Calculated properties

AgBaSi (P6₃/mmc, No. 194); PET-OMat-S (machine-learned potential); min. optical phonon freq. at Γ (imag. as negative): 53.69 cm^-1
Hg₂Cd₃SeTe₄ (R3m, No. 160); HSE; electron effective mass m*: 0.05 m_0
MoPt3 (I4/mmm); AM05; E_f: -0.30 eV per atom
Li₃NaB₂F₁₀ (C2/m, No. 12), +1% biaxial strain parallel to (001); GGA-PBEsol (remark: without LO-TO splitting); highest optical phonon frequency at Γ: 1070 cm^-1